Computed values

triclinic In$_{6}$As$_{5}$Sb [P$\bar{1}$], arsenic-site sulfur (site 2 of 3), 1 of 10 replaced by MGGAC → density of states N(E) averaged over approximately E$_{F}$ ± 0.4 eV 0.350 states/eV per atom
orthorhombic Zn$_{2}$Au$_{2}$Pd$_{3}$Ni [Fmmm] by WC → density of states N(E) averaged over approximately E$_{F}$ ± 0.4 eV 0.769 states/eV per atom, spin polarization near E$_{F}$ -27.95 %, maximum site-projected spin moment 0.431 Bohr magnetons
trigonal SnSi$_{4}$C$_{3}$Ge$_{2}$ [P3m1], carbon-site phosphorus (next to 1 Si), 1 of 9 replaced by DFT-r2SCAN → density of states N(E) averaged over approximately E$_{F}$ ± 0.4 eV 0.168 states/eV per atom
monoclinic CoSc$_{2}$SiGe [C2/m] by HISS → density of states N(E) averaged over approximately E$_{F}$ ± 0.4 eV 0.389 states/eV per atom
monoclinic Al$_{3}$Ag$_{8}$ [C2/m], neutral antisite aluminum on the silver sublattice (site 3 of 4), 33-site supercell by DFT-HSE06 → density of states N(E) averaged over approximately E$_{F}$ ± 0.4 eV 0.224 states/eV per atom
tetragonal La$_{2}$AsSe [I4$_{1}$/amd], neutral vacant selenium site, 32-site supercell by DFT-PBEsol → density of states N(E) averaged over approximately E$_{F}$ ± 0.4 eV 0.496 states/eV per atom
tetragonal Mg$_{2}$Si [P4/nmm], neutral oxygen interstitial defect, 24-site supercell by rSCAN → density of states N(E) averaged over approximately E$_{F}$ ± 0.4 eV 0.201 states/eV per atom
hexagonal ZnMn$_{2}$C [P6$_{3}$/mmc] by DFT-r2SCAN → density of states N(E) averaged over approximately E$_{F}$ ± 0.4 eV 0.404 states/eV per atom, spin polarization near E$_{F}$ -33.61 %, maximum site-projected spin moment 2.567 Bohr magnetons
orthorhombic Ti$_{2}$O$_{3}$ [Immm] by DFT-PBEsol → density of states N(E) averaged over approximately E$_{F}$ ± 0.4 eV 0.462 states/eV per atom
Sc2Ru12P7 [P-6], neutral Sc vacancy (15-fold site), 42-atom cell by r2SCAN+SOC → density of states N(E) averaged over approximately E$_{F}$ ± 0.4 eV 0.565 states/eV per atom
trigonal Ga$_{6}$Ta$_{10}$C [P$\bar{3}$1m] by vdW-DF3-opt2 → density of states N(E) averaged over approximately E$_{F}$ ± 0.4 eV 0.469 states/eV per atom
triclinic InLiCa$_{10}$ [P$\bar{1}$] by DFT-HSE06 (remark: doubtful) → density of states N(E) averaged over approximately E$_{F}$ ± 0.4 eV 0.806 states/eV per atom
Mg2Fe3P [R-3m], neutral P vacancy, 24-atom cell by DFT-PBEsol (remark: not the ground state) → density of states N(E) averaged over approximately E$_{F}$ ± 0.4 eV 0.889 states/eV per atom, spin polarization near E$_{F}$ -41.29 %, net spin magnetisation per cell 20.55 Bohr magnetons, maximum site-projected spin moment 1.928 Bohr magnetons
La2Pd4InAl3 [C222] by DFT-r2SCAN → density of states N(E) averaged over approximately E$_{F}$ ± 0.4 eV 0.625 states/eV per atom
tetragonal Hf$_{3}$Ge$_{2}$ [P4/mbm], hafnium-site ruthenium (6-fold site), 1 of 18 replaced by DFT-r2SCAN → density of states N(E) averaged over approximately E$_{F}$ ± 0.4 eV 0.567 states/eV per atom
BaScO3 [Pm-3m], In substituting for Sc, 1 in 8 by DFT-PBEsol → density of states N(E) averaged over approximately E$_{F}$ ± 0.4 eV 0.932 states/eV per atom
tetragonal Cu$_{5}$AgPd$_{2}$ [I4/mmm], copper-site gallium (next to 2 Ag, 6 Cu and 4 Pd), 1 of 20 replaced by HISS → density of states N(E) averaged over approximately E$_{F}$ ± 0.4 eV 0.193 states/eV per atom
cubic AlCo$_{4}$Nb [F$\bar{4}$3m], niobium-site vanadium, 1 of 4 replaced by DFT-PBEsol → density of states N(E) averaged over approximately E$_{F}$ ± 0.4 eV 1.263 states/eV per atom, maximum site-projected spin moment 0.459 Bohr magnetons
Ba5Sr2Ca5 [C2/m], neutral Ca-on-Ba antisite (next to 2 Ba, 8 Ca and 4 Sr), 36-atom cell by DFT-HSE06 → density of states N(E) averaged over approximately E$_{F}$ ± 0.4 eV 1.215 states/eV per atom
rhombohedral Al$_{4}$Cu$_{2}$Ti [R3m], titanium-site molybdenum, 1 of 4 replaced by DFT-r2SCAN → density of states N(E) averaged over approximately E$_{F}$ ± 0.4 eV 0.450 states/eV per atom
tetragonal V$_{2}$Se [P4/nmm] by r2SCAN+rVV10 → density of states N(E) averaged over approximately E$_{F}$ ± 0.4 eV 0.747 states/eV per atom
Sr2Cu3InSn4 [C222], La substituting for Sr, 1 in 6 by DFT-HSE06 → density of states N(E) averaged over approximately E$_{F}$ ± 0.4 eV 0.237 states/eV per atom
tetragonal NiNb$_{4}$P [P4/mcc] by HISS → density of states N(E) averaged over approximately E$_{F}$ ± 0.4 eV 0.574 states/eV per atom
triclinic In$_{7}$GeN$_{6}$As$_{2}$ [P1], two dopants in close proximity by r2SCAN+D3(BJ) → density of states N(E) averaged over approximately E$_{F}$ ± 0.4 eV 0.081 states/eV per atom